{"formula": "SrGdAgSe2S", "sg": "Cmcm", "xc": "r²SCAN+rVV10", "mean Bader atomic volume of silver [Å³]": 19.6, "mean Bader atomic volume of strontium [Å³]": 19.3, "mean Bader atomic volume of gadolinium [Å³]": 16.9, "mean Bader atomic volume of selenium [Å³]": 32.5, "mean Bader atomic volume of sulfur [Å³]": 26.1}
{"formula": "Y3Au7Si4", "sg": "C2/m", "xc": "r2SCAN", "mean Bader atomic volume of yttrium [Å³]": 15.0, "mean Bader atomic volume of gold [Å³]": 22.0, "mean Bader atomic volume of silicon [Å³]": 15.6}
{"formula": "Cu3NiCl8", "sg": "C2/m", "xc": "r²SCAN+U+rVV10", "mean Bader atomic volume of copper [Å³]": 10.6, "mean Bader atomic volume of nickel [Å³]": 10.1, "mean Bader atomic volume of chlorine [Å³]": 25.5}
{"formula": "LiMnIn4S8", "sg": "Cm", "xc": "r2SCAN", "mean Bader atomic volume of lithium [Å³]": 3.8, "mean Bader atomic volume of manganese [Å³]": 10.6, "mean Bader atomic volume of indium [Å³]": 16.2, "mean Bader atomic volume of sulfur [Å³]": 28.4}
{"formula": "C₁₄H₁₅BrN₂O", "sg": "P2₁", "xc": "r²SCAN+rVV10", "mean Bader atomic volume of carbon [Å³]": 9.9, "mean Bader atomic volume of hydrogen [Å³]": 6.1, "mean Bader atomic volume of oxygen [Å³]": 15.4, "mean Bader atomic volume of nitrogen [Å³]": 15.5, "mean Bader atomic volume of bromine [Å³]": 36.5}
{"formula": "yttrium scandium arsenide YSc₂As₃", "sg": "Immm", "xc": "r2SCAN", "mean Bader atomic volume of yttrium [Å³]": 14.9, "mean Bader atomic volume of scandium [Å³]": 11.4, "mean Bader atomic volume of arsenic [Å³]": 31.3}
{"formula": "Sc-Pd-Pt compound ScPdPt", "sg": "Cmcm", "xc": "r2SCAN", "mean Bader atomic volume of scandium [Å³]": 10.1, "mean Bader atomic volume of palladium [Å³]": 18.1, "mean Bader atomic volume of platinum [Å³]": 22.9}
{"formula": "calcium yttrium manganese oxide Ca₃YMn₄O₁₂", "sg": "Pm", "xc": "r²SCAN+U", "mean Bader atomic volume of calcium [Å³]": 11.0, "mean Bader atomic volume of yttrium [Å³]": 11.8, "mean Bader atomic volume of manganese [Å³]": 6.8, "mean Bader atomic volume of oxygen [Å³]": 11.7}
{"formula": "MnF3", "sg": "C2/c", "xc": "r²SCAN+U", "mean Bader atomic volume of manganese [Å³]": 7.5, "mean Bader atomic volume of fluorine [Å³]": 14.3}
{"formula": "rubidium beryllium chloride Rb₂BeCl₄", "sg": "P2₁/m", "xc": "r²SCAN+rVV10", "mean Bader atomic volume of rubidium [Å³]": 27.4, "mean Bader atomic volume of beryllium [Å³]": 1.8, "mean Bader atomic volume of chlorine [Å³]": 33.5}
{"formula": "Fe-Al compound FeAl", "sg": "Cm", "xc": "r2SCAN", "mean Bader atomic volume of iron [Å³]": 16.3, "mean Bader atomic volume of aluminum [Å³]": 9.6}
{"formula": "sodium molybdenum fluoride Na₂MoF₈", "sg": "P1", "xc": "r2SCAN", "mean Bader atomic volume of sodium [Å³]": 8.5, "mean Bader atomic volume of molybdenum [Å³]": 7.4, "mean Bader atomic volume of fluorine [Å³]": 14.1}
{"formula": "Cs₆PoO₆", "sg": "R-3", "xc": "r2SCAN", "mean Bader atomic volume of cesium [Å³]": 35.2, "mean Bader atomic volume of polonium [Å³]": 12.6, "mean Bader atomic volume of oxygen [Å³]": 16.5}
{"formula": "Ta6Ru5Pt", "sg": "Immm", "xc": "r2SCAN", "mean Bader atomic volume of tantalum [Å³]": 13.5, "mean Bader atomic volume of ruthenium [Å³]": 17.9, "mean Bader atomic volume of platinum [Å³]": 19.7}
{"formula": "barium tin iodide BaSn₃I₈", "sg": "R-3m", "xc": "r²SCAN+rVV10", "mean Bader atomic volume of barium [Å³]": 28.7, "mean Bader atomic volume of tin [Å³]": 25.7, "mean Bader atomic volume of iodine [Å³]": 51.2}
{"formula": "Ba₂GeN", "sg": "Pnma", "xc": "r²SCAN+rVV10", "mean Bader atomic volume of barium [Å³]": 28.4, "mean Bader atomic volume of germanium [Å³]": 36.6, "mean Bader atomic volume of nitrogen [Å³]": 16.6}